First-principles data

Formula  Symmetry  Theory  Remark  Result
hexagonal CaLiP  P6_3/mmc  r2SCAN  -  mh* (harmonic average over directions) 0.301 m₀
orthorhombic Li2Rb3I5  Immm  PBEsol+D3(BJ)  doubtful  mh* (harmonic average over directions) 0.795 m₀
monoclinic Ti2ZrMg3N6  C2/m  r2SCAN+rVV10  -  mh* (harmonic average over directions) 0.443 m₀
rhombohedral V2SrBa2O8  R-3m  AM05  -  mh* (harmonic average over directions) 2.490 m₀; Γ-point frequency of the computational cell's topmost phonon branch 890.5 cm-1
orthorhombic Al2NP  Pmn2_1  MS2  doubtful  mh* (harmonic average over directions) 0.418 m₀
monoclinic Au2RbCs3HCl  Pm  HISS  -  mh* (harmonic average over directions) 0.854 m₀; G_Hill 5.10 GPa; polycrystalline Young's modulus (Hill) 13.08 GPa; Γ-point frequency of the computational cell's topmost phonon branch 463.6 cm-1; mixing enthalpy with respect to P2/m Cs4Au2HCl and P2/m Rb4Au2HCl 4.610 meV/atom; polycrystalline Poisson's ratio ν (Hill average) 0.282
trigonal CdPb2STe2  P-3m1  EV93  -  mh* (harmonic average over directions) 0.709 m₀
orthorhombic CdBaF4  Cmc2_1  vdW-DF-C09  -  mh* (harmonic average over directions) 2.056 m₀
rhombohedral AgK2Rb3Sb2  R-3m  PBEsol  doubtful  mh* (harmonic average over directions) 0.976 m₀
triclinic Pb5Sn3O12  P1  LDA  doubtful  mh* (harmonic average over directions) 1.907 m₀
tetragonal MnSrCs2I5Br  I4mm  HSEsol  doubtful  mh* (harmonic average over directions) 0.675 m₀
CdInGaSnAs4  I-4  HSE06  -  mh* (harmonic average over directions) 0.092 m₀; mixing enthalpy with respect to I-42m CdIn2SnAs4 and I-42m CdGa2SnAs4 -2.285 meV/atom